At the HSE06 with spin–orbit coupling level, holes in Cd2SnO4 (space group Pbam) shows a thermopower S with 1e+18 carriers/cm³ at 900 K of 840 μV K⁻¹, a thermopower S with 1e+19 carriers/cm³ at 900 K of 642 μV K⁻¹, a thermopower S with 1e+20 carriers/cm³ at 900 K of 444 μV K⁻¹ and a thermopower S with 1e+21 carriers/cm³ at 900 K of 246 μV K⁻¹.
At the HSE06 with spin–orbit coupling level, holes in AgBaP (space group P63/mmc) shows a thermopower S with 1e+18 carriers/cm³ at 900 K of 367 μV K⁻¹, a thermopower S with 1e+19 carriers/cm³ at 900 K of 335 μV K⁻¹ and a thermopower S with 1e+20 carriers/cm³ at 900 K of 158 μV K⁻¹.
According to r2SCAN with spin–orbit coupling, holes in SnSrGeO5 (space group C2/c) has a thermopower S with 1e+18 carriers/cm³ at 900 K of 792 μV K⁻¹, a thermopower S with 1e+19 carriers/cm³ at 900 K of 594 μV K⁻¹, a thermopower S with 1e+20 carriers/cm³ at 900 K of 395 μV K⁻¹ and a thermopower S with 1e+21 carriers/cm³ at 900 K of 193 μV K⁻¹.
According to r2SCAN with spin–orbit coupling, holes in Al2Se5 (space group C2/m) has a thermopower S with 1e+18 carriers/cm³ at 900 K of 694 μV K⁻¹, a thermopower S with 1e+19 carriers/cm³ at 900 K of 497 μV K⁻¹, a thermopower S with 1e+20 carriers/cm³ at 900 K of 305 μV K⁻¹ and a thermopower S with 1e+21 carriers/cm³ at 900 K of 141 μV K⁻¹.
According to r2SCAN with spin–orbit coupling, holes in Zn2CaF6 (space group P-31m) (remark: The holes are so heavy that they may hop rather than move in bands, which the calculation assumes) has a thermopower S with 1e+18 carriers/cm³ at 900 K of 874 μV K⁻¹, a thermopower S with 1e+19 carriers/cm³ at 900 K of 675 μV K⁻¹, a thermopower S with 1e+20 carriers/cm³ at 900 K of 477 μV K⁻¹ and a thermopower S with 1e+21 carriers/cm³ at 900 K of 278 μV K⁻¹.
According to r2SCAN with spin–orbit coupling, holes in PdCaF6 (space group R-3) (remark: The holes are so heavy that they may hop rather than move in bands, which the calculation assumes) has a thermopower S with 1e+18 carriers/cm³ at 900 K of 895 μV K⁻¹, a thermopower S with 1e+19 carriers/cm³ at 900 K of 697 μV K⁻¹, a thermopower S with 1e+20 carriers/cm³ at 900 K of 498 μV K⁻¹ and a thermopower S with 1e+21 carriers/cm³ at 900 K of 299 μV K⁻¹.
At the r2SCAN with spin–orbit coupling level, holes in KAuS2O8 (space group C2/c) (remark: The holes are so heavy that they may hop rather than move in bands, which the calculation assumes) shows a thermopower S with 1e+18 carriers/cm³ at 900 K of 792 μV K⁻¹, a thermopower S with 1e+19 carriers/cm³ at 900 K of 594 μV K⁻¹, a thermopower S with 1e+20 carriers/cm³ at 900 K of 395 μV K⁻¹ and a thermopower S with 1e+21 carriers/cm³ at 900 K of 191 μV K⁻¹.
At the r2SCAN with spin–orbit coupling level, conduction electrons in ZnBaF4 (space group Cmc21) shows a thermopower S with 1e+18 carriers/cm³ at 900 K of -555 μV K⁻¹, a thermopower S with 1e+19 carriers/cm³ at 900 K of -358 μV K⁻¹ and a thermopower S with 1e+20 carriers/cm³ at 900 K of -173 μV K⁻¹.